TM gives orthorhombic LaSbSiSn (Pmmm, no. 47) (remark: doubtful: the cell and its end members may not have kept one structure) a ΔE_mix vs. P4/mmm LaSn2Sb and P4/mmm LaSi2Sb of 23.06 meV atom⁻¹.